Calculated properties

DFT-PBEsol gives KAg3ZrSe2S2 (Cmm2) (+3% biaxial strain parallel to (001), zero out-of-plane strain) a mh* (harmonic average over directions) of 0.747 m_e, an E(ε) − E(0) of 10.97 meV per atom and a mean in-plane stress (negative in compression) of 2.166 GPa.
optB88-vdW predicts that ZnGaAlS4 (I-4) (at 0.5 GPa) has a mh* (harmonic average over directions) of 0.533 m_e.
SCAN gives CsKTeSe (P3m1) ([11-20] axis strained uniaxially by +1.2%) a mh* (harmonic average over directions) of 1.872 m_e.
r²SCAN+D3(BJ) predicts that GdInCl6 (C2/c) (remark: doubtful) has a mh* (harmonic average over directions) of 1.435 m_e.